First-principles data

With DFT (LDA), we obtain for FeTa4S8 (F-43m, no. 216) a magnetization M of 0.31 μB per atom.

Calculations on Ag5FBr4 (I4/mmm, no. 139) (P = 1.5 GPa) with DFT-r2SCAN yield a theoretical direct band gap of 1.536 eV.

With rVV10, we obtain for SnZrSrBaO6 (F-43m, no. 216) a V/N of 14.6 Å³/atom.

Calculations on CdZn5S6 (Cm) (+0.8% biaxial strain in the (100) plane) with DFT-PBE yield a lattice constant a of 20.22 angstrom, a lattice parameter b of 3.924 angstrom, a c lattice constant of 6.446 angstrom, a calculated density of 4.102 g/cc, an avg. NN distance r_NN of 2.376 angstrom and a shortest center-to-vertex distance in the S coordination polyhedron of 2.335 angstrom.

With DFT (LDA), we obtain for Ir3Ti3GeSi2 (P-62m, no. 189) a formation enthalpy of -0.89 eV atom⁻¹.

With PET-MAD-S 1.6 (machine-learned potential), we obtain for Ti2PbBaO6 (Imm2, no. 44) a V/N of 12.8 Å³/atom.

With PET-OMat-S (machine-learned potential), we obtain for FeCoSc2O6 (R3, no. 146) a V/N of 10.7 Å³/atom.

With DFT (LDA), we obtain for Ti2WNbO8 (Pm, no. 6) (ε_biax = -1.5% in the (001) plane) a theoretical band gap of 0.00 eV.

With DFT-PBE, we obtain for AlBNAs (R3m, no. 160) (ε_biax = -1.5% in the (0001) plane) a strain energy E_s of 6.872 meV atom⁻¹ and an average in-plane normal stress (+ tensile, − compressive) of -6.000 GPa.

Calculations on Ti2TaBa3O9 (P4/mmm, no. 123) (under uniaxial strain of -3% in the [110] direction) with DFT-PBE yield a strain energy E_s of 10.36 meV atom⁻¹ and a uniaxial tensile stress (negative in compression) of -8.140 GPa.

With AM05, we obtain for Mn4Zn3Pd (Im-3m) a DOS within ~0.4 eV of E_F of 0.696 states/eV per atom and a highest spin moment of any atom of 3.165 Bohr magnetons.

With SevenNet-l3i5 (machine-learned potential), we obtain for HgAg2SiO4 (Pc, no. 7) (remark: without LO-TO splitting) a highest Γ-point phonon frequency of 824 cm-1.

With DFT-PBE, we obtain for AlNb4C3 MAX phase a V/N of 13.1 Å³/atom.

Calculations on Sn2Si3Ge5 (I-4m2, no. 119) with DFT-PBEsol yield a V/N of 23.9 Å³/atom.

With DFT-PBEsol, we obtain for PtIr3Si4 (P4mm) (on the lattice of PtNi3Si4) a DOS within ~0.2 eV of E_F of 0.540 states/eV per atom.

With DFT-PBEsol, we obtain for CrTaN2 (Imm2, no. 44) a DOS within ~0.2 eV of E_F of 0.547 states/eV per atom and an avg. Fermi velocity v_F of 2.782 10⁵ m/s.

Calculations on CsAsTe2 (P4/mbm, no. 127) with PET-MAD-S 1.6 (machine-learned potential) yield a Voigt–Reuss–Hill shear modulus of 7.32 GPa, a Hill Young's modulus E_H of 19.15 GPa, an elastic stiffness constant C11 of 19.16 GPa, an elastic stiffness constant C12 of 14.83 GPa, an elastic stiffness constant C13 of 7.85 GPa and an elastic stiffness constant C33 of 58.95 GPa.

Calculations on TlGaBi2O6 (P-6m2, no. 187) with DFT-PBEsol yield a formation enthalpy of -1.23 eV atom⁻¹.

With DFT-HSE06, we obtain for BiNbLi2O6 (R3, no. 146) a theoretical band gap of 2.86 eV.

With MS2, we obtain for V4GeSn3 (P2/m, no. 10) (remark: doubtful) a theoretical band gap of 0.00 eV.

Calculations on InCo2As (P2_1, no. 4) (in the Co2InSb lattice) with DFT-PBEsol yield an avg. NN distance r_NN of 2.388 angstrom and a mean distance between the arsenic site and the 13 closest atoms of 2.847 angstrom.

Calculations on Co2NiLa4O10 (I4/mmm, no. 139) with PBE+U yield a V/N of 12.2 Å³/atom.

With DFT-PBE, we obtain for GeBiSbTe4 (P2/m) a lattice constant a of 7.543 angstrom, a lattice parameter b of 4.341 angstrom, a c lattice constant of 13.65 angstrom, a calculated density of 6.907 g/cc, an avg. NN distance r_NN of 3.003 angstrom and a β angle of the conventional unit cell of 100.6 deg.

With DFT-PBEsol, we obtain for RuWO5 (I4mm) (on the lattice of SnWO5) a magnetization M of 0.46 μB per atom.

Calculations on ZnHg2PbTe4 (Pmm2, no. 25) (ε_biax = +0.5% in the (001) plane) with DFT-PBE (remark: doubtful: the gap is so narrow that the bands may be crossed or inverted) yield a theoretical direct band gap of 0.619 eV.

Calculations on Li3Ga3NbO8 (R-3m) with PBE+U yield a theoretical band gap of 0.00 eV.

With PBE+D3(BJ), we obtain for ReTiS2Se2 (Pm, no. 6) a DOS within ~0.4 eV of E_F of 0.471 states/eV per atom.

With DFT-PBEsol, we obtain for NiNdO3 (Pm-3m, no. 221) (P = 3 GPa) a magnetization M of 0.55 μB per atom.

Calculations on ZrHfGe2O8 (I-4, no. 82) (ε_biax = +1.6% in the (001) plane) with revTPSS yield an effective mass of electrons of 0.77 m_0.

With DFT-r2SCAN, we obtain for SnPdCuAg (F-43m, no. 216) (in the AgCuNiSn lattice) a DOS within ~0.2 eV of E_F of 0.291 states/eV per atom and an avg. Fermi velocity v_F of 11.46 10⁵ m/s.

With optB86b-vdW, we obtain for a sheet of SnS (tin monosulfide) (in the SnSe lattice) a VBM depth below vacuum of 5.09 eV.

Calculations on AlNbO4 (P-4m2) (at 20 GPa) with vdW-DF yield a V/N of 9.4 Å³/atom.